Zr5Au3 (space group P4/mmm, No. 123)
functional: r²SCAN
rigidity modulus: 39 GPa
Young's modulus E: 106 GPa

A15 Nb3Te, nitrogen interstitial (N(i))
functional: r²SCAN
binding energy for single-N insertion: -0.08 eV
effective volume of one added nitrogen atom: 14.6 Å3
change in the cell's net magnetic moment due to a single nitrogen interstitial: 0.00 Bohr magnetons

antiperovskite Cr3GaN (space group Pm-3m, No. 221)
functional: GGA-PBEsol
magnetic moment per atom: 0.00 Bohr magnetons per atom

Cd2SnAs4 (space group Pnma, No. 62)
functional: r²SCAN
bulk modulus: 46 GPa

Cd4ZnO5 (space group R3m, No. 160), nitrogen interstitial (N(i))
functional: r²SCAN
remark: may include the filling of a band
binding energy for single-N insertion: -2.46 eV

Ta2Tc (space group I4/mmm, No. 139)
functional: r²SCAN
crystal density: 15.32 g/cm^3
crystal binding energy relative to isolated atoms: 7.84 eV atom⁻¹
DOS at the Fermi level: 0.334 per eV per atom

Sc3PN (131) surface (space group Cmcm, No. 63)
functional: r²SCAN
surface formation energy: 1.33 J/m^2

hexagonal Sb2Te (01-11) surface (space group P-3m1, No. 164)
functional: r²SCAN+rVV10
surface formation energy: 0.46 J/m^2